DFT results

## NiCoZrScAs2 (space group R3m)
r2SCAN meta-GGA results
ΔEf: -0.98 eV per atom

## SnHf2O6 (space group Pbcn)
HSE06 hybrid DFT results
ΔEf: -2.96 eV per atom